reaction Ru(C6H6)(chd)* → Ru(C6H6)* + chd* on Ru(10-15) precovered with 5.9 NH per nm², 1.69 nm² cell, chd: 1,3-cyclohexadiene / RPBE//rev-vdW-DF2 (remark: the layer rearranges into a higher form than its reference, and a lower one may exist; the barrier may be far too high, as the path may not begin at the reactant's lowest pose; the search may have missed a lower arrangement of the layer; DFT didn't follow the whole path; the reactant is unbound in this method, so this means little) / transition-state energy relative to the adsorbed reactant 1.36 eV
reaction CH3OH* → CH3* + OH* on Rh(211) precovered with 1.7 hfac per nm², 1.78 nm² cell, hfac: hexafluoroacetylacetonate / r2SCAN+rVV10//rev-vdW-DF2 (remark: the same calculation in rev-vdW-DF2 missed its lab check on clean surfaces' barriers; the layer has a lower arrangement that the search missed; the search may have missed a lower arrangement of the layer; the slab's lower magnetic state isn't used) / transition-state energy relative to the adsorbed reactant 1.54 eV / activation energy of the reverse reaction from the separately adsorbed products 2.22 eV
reaction Ir(MeCp)(cod)* → Ir(cod)* + (MeCp)* on Ir(111) precovered with 1.2 (MeCp) per nm², 1.61 nm² cell, cod: 1,5-cyclooctadiene / r2SCAN+rVV10//rev-vdW-DF2 (remark: the same calculation in rev-vdW-DF2 missed its lab check on clean surfaces' barriers; the path may rise further; only an estimate, as no saddle converged) / transition-state energy relative to the adsorbed reactant 1.31 eV